DFT results

Cs2GeBrI5 (I4mm, tetragonal) by PW91 (remark: doubtful: it includes the strain energy of another functional's geometry) => formation energy per atom -0.98 eV/atom
ordered HgTe0.5S0.5 (P-4m2, tetragonal) by Stillinger-Weber (force field) => volume 29.1 Å3/atom
TiSnS3Se (P3m1) by DFT (LDA) => volume 19.6 Å3/atom
AlInMgO4 (R3m, rhombohedral), +2% uniaxial strain parallel to [1-100] by DFT-PBEsol => theoretical minimum vertical band gap 2.742 eV
FeMnNa2F6 (C2/m, monoclinic) by DFT-PBE (remark: not the ground state) => volume 12.6 Å3/atom
GeSi3O8 (Immm), +4.5% shear strain between [010] and [100] by DFT-PBE => energy relative to the unstrained structure 11.29 meV per atom, σ_shear 9.447 GPa
GeHf2N4 (R3m, rhombohedral) by SevenNet-0 (machine-learned potential) => C44 30.60 GPa, Poisson's ratio (Voigt–Reuss–Hill average) 0.405, polycrystalline longitudinal sound velocity 5.171 km s⁻¹, polycrystalline transverse sound velocity 2.063 km s⁻¹, θD^el 300.9 K
HgMg2SeTe2 (P3m1), +2.4% biaxial strain in the (0001) plane by DFT (LDA) => theoretical minimum vertical band gap 0.235 eV
Ga3As2N, nanosheet, cell parameters taken from Ga3P2N by HSE03 => electron affinity 3.21 eV
Ti2CO2 (I4/mmm, tetragonal) by r²SCAN+rVV10 => volume 12.6 Å3/atom
In2GeSiO7 (Cm), -1% biaxial strain in the (001) plane by PBE+D3 => theoretical band gap 2.45 eV
AlInAsSb (Pmm2, orthorhombic), cell parameters taken from GaAlAsSb by LAK => theoretical band gap 1.20 eV